r2SCAN predicts that In4C4PH12ClF12 (F-43m) has a bulk modulus of 65 GPa. r²SCAN+U gives Mn$_2$Zr$_5$O$_{12}$ (P$\bar{1}$) a bulk modulus of 173 GPa.